Computed values

When InAl3AsSb3 (Cm) is calculated with r²SCAN, the mean nearest-neighbour (NN) distance of indium for a coordination number of 4 is 2.773 Å and the mean nearest-neighbour (NN) distance of aluminum for a coordination number of 4 is 2.626 Å. When In2B2PAs3 (Cm) is calculated with r²SCAN, the mean nearest-neighbour (NN) distance of indium for a coordination number of 4 is 2.551 Å.